HfF4(100) plus one HfF4 unit, reaction Hf(CO)* + CO(g) → Hf(CO)2* at the added Hf atom (originally bonded to 6 F), 1.52 nm² cell; r2SCAN+rVV10 (remark: not checked against measurements); ligand-uptake reaction energy -0.50 eV
α-AlF3(01-12) at the hexacoordinated surface site, reaction Al(OH)* + F* + H2O(g) → Al(OH)2* + HF(g) at a top Al atom (originally bonded to 6 F), 1.92 nm² cell; r2SCAN+rVV10 (remark: not checked against measurements); ligand-uptake reaction energy 0.14 eV
5-fold site on the GaF3(01-12) surface, reaction Ga* + PEt3(g) → Ga(PEt3)* at a top Ga atom (originally bonded to 5 F), 2.01 nm² cell; rev-vdW-DF2//r2SCAN+rVV10 (remark: not checked against measurements; a state may be metastable); ligand-uptake reaction energy -2.29 eV
fluorinated (-111) surface of monoclinic HfO2 with 18.3 F atoms per nm², reaction Hf(Me2amd)* + F* + H(Me2amd)(g) → Hf(Me2amd)2* + HF(g) (Me2amd = N,N'-dimethylacetamidinate) at a top Hf atom (originally bonded to 6 F; already out on the surface, 6.3 Å from its lattice site), in a rebuilt form of the surface, 1.31 nm² cell; rev-vdW-DF2//r2SCAN+rVV10 (remark: not checked against measurements; includes a rearrangement of the surface; the surface has many rebuilt forms, and lower ones may exist; the surface is metastable, as it has a lower form); ligand-uptake reaction energy -0.63 eV
F-terminated α-Al2O3(0001) (10.2 F/nm²), reaction Al* + THF(g) → Al(THF)* at a top Al atom (originally bonded to 3 F and 3 O), in a rebuilt form of the surface, 1.37 nm² cell; ωB97M-V//r2SCAN+rVV10 (remark: not checked against measurements; the surface has many rebuilt forms, and lower ones may exist); ligand-uptake reaction energy -2.33 eV
beta-ZrF4 (100), reaction Zr* + DME(g) → Zr(DME)* (DME = 1,2-dimethoxyethane) at a top Zr atom (originally bonded to 6 F), 1.54 nm² cell; ωB97M-V//r2SCAN+rVV10 (remark: not checked against measurements); ligand-uptake reaction energy -1.90 eV
(001) facet of CuCl2, reaction Cu* + dmpe(g) → Cu(dmpe)* (dmpe = 1,2-bis(dimethylphosphino)ethane) at a top Cu atom (originally bonded to 4 Cl), 1.67 nm² cell; RPBE//r2SCAN+rVV10 (remark: not checked against measurements; a lower magnetic state may exist; a state may be metastable; its electronic state is in doubt); ligand-uptake reaction energy -0.51 eV